Formula  Space group  Functional  ε1 at 633 nm  ε2 at 633 nm
Sr2Cu4GeSi3  P-4m2  r²SCAN  -8.5  8.8
Hf3Pd4In2  P-3m1, No. 164  r²SCAN  -0.98  14
HfCu9In2  R-3m, No. 166  r²SCAN  -13  18
Mn (manganese metal)  I-43m, No. 217  r²SCAN  -0.02  19